{"formula": "the reaction O3* → O2* + O* on Ir(111) precovered with 1.2 (MeCp) per nm²", "case": "1.61 nm² cell", "xc": "rev-vdW-DF2", "remark": "this method missed its lab check on clean surfaces' barriers; no saddle, as the path falls straight to the products; the top lies below the separated reactants or products", "peak energy of the proposed pathway relative to the adsorbed products at infinite separation [eV]": 2.10, "apparent barrier along the proposed path, referenced to the gas-phase reactant [eV]": -2.93}
{"formula": "dissociation of Ni(CO)₄* into Ni(CO)₃* and CO* on the Ni/Si-terminated NiSi(111) surface precovered with 5.2 Si atoms per nm²", "case": "1.16 nm² cell", "xc": "optB88-vdW//rev-vdW-DF2", "remark": "the same calculation in rev-vdW-DF2 missed its lab check on clean surfaces' barriers; the barrier may be far too high, as the top wasn't joined to the reactant; no saddle, as the path falls straight to the products", "peak energy of the proposed pathway relative to the adsorbed products at infinite separation [eV]": 1.17, "apparent barrier along the proposed path, referenced to the gas-phase reactant [eV]": -0.25}
{"formula": "SiH₄(ads) → SiH₃(ads) + H(ads) on C54 TiSi₂(111) (Si termination, N(CH₃)₂ precoverage 3.7 nm⁻²)", "case": "1.36 nm² cell", "xc": "rev-vdW-DF2", "remark": "this method missed its lab check on clean surfaces' barriers; the barrier may be far too high, as the top wasn't joined to the reactant; no saddle, as the path falls straight to the products", "peak energy of the proposed pathway relative to the adsorbed products at infinite separation [eV]": 0.82, "apparent barrier along the proposed path, referenced to the gas-phase reactant [eV]": 0.25}
{"formula": "reaction Co(CH2CHCH2)* → Co* + CH2CHCH2* on Co/Si-terminated CoSi(100) precovered with 8.5 SiCl per nm²", "case": "1.17 nm² cell", "xc": "rev-vdW-DF2", "remark": "this method missed its lab check on clean surfaces' barriers; the layer rearranges into a higher form than its reference, and a lower one may exist; the program warned about an electronic state; an adsorbed state may be short-lived; the search may have missed a lower arrangement of the layer; a lower path may have been missed; no saddle, and the path may rise further", "peak energy of the proposed pathway relative to the adsorbed products at infinite separation [eV]": 0.39}
{"formula": "Al(CH₃)₃* → Al(CH₃)₂* + CH₃* on the Al/Ni-terminated NiAl(110) surface with 12.8 preadsorbed Al atoms/nm²", "case": "0.94 nm² cell", "xc": "rev-vdW-DF2", "remark": "this method missed its lab check on clean surfaces' barriers; an adsorbed state may be short-lived; the surface itself rearranges; no saddle, as the path falls straight to the products; a reactant or product has no intact minimum", "peak energy of the proposed pathway relative to the adsorbed products at infinite separation [eV]": 0.10}
{"formula": "the reaction O2* → 2 O* on Ru(0001) precovered with 1.9 acac per nm²", "case": "1.59 nm² cell, acac: acetylacetonate", "xc": "optB88-vdW//rev-vdW-DF2", "remark": "the same calculation in rev-vdW-DF2 missed its lab check on clean surfaces' barriers; no saddle, as the path falls straight to the products", "peak energy of the proposed pathway relative to the adsorbed products at infinite separation [eV]": 3.34}
{"formula": "bond-breaking step MoBr₄* → MoBr₃* + Br* on bromine-precovered molybdenum (110), 5.3 Br nm⁻²", "case": "1.12 nm² cell", "xc": "optB88-vdW//rev-vdW-DF2", "remark": "the same calculation in rev-vdW-DF2 missed its lab check on clean surfaces' barriers; the layer rearranges into a higher form than its reference, and a lower one may exist; the barrier may be too high, as the path starts above the reactants' lowest state; no saddle, and the path may rise further", "peak energy of the proposed pathway relative to the adsorbed products at infinite separation [eV]": 1.17}
{"formula": "decomposition of surface-bound SiH₄ to surface-bound SiH₃ and H on Rh(111) with 4.0 coadsorbed Cl atoms per nm²", "case": "1.01 nm² cell", "xc": "r2SCAN+rVV10//rev-vdW-DF2", "remark": "the same calculation in rev-vdW-DF2 missed its lab check on clean surfaces' barriers; an adsorbed state may be short-lived; no saddle was found on the path; the slab's lower magnetic state isn't used; further bonds break past the saddle", "peak energy of the proposed pathway relative to the adsorbed products at infinite separation [eV]": 2.22}
{"formula": "the reaction AlH(CH3)2F* → Al(CH3)2F* + H* on Al-terminated RuAl(100) precovered with 13.0 F per nm²", "case": "1.07 nm² cell", "xc": "rev-vdW-DF2", "remark": "this method missed its lab check on clean surfaces' barriers; the layer rearranges into a higher form than its reference, and a lower one may exist; an adsorbed state may be short-lived; the surface itself rearranges; no saddle, and the path may rise further", "peak energy of the proposed pathway relative to the adsorbed products at infinite separation [eV]": 0.32}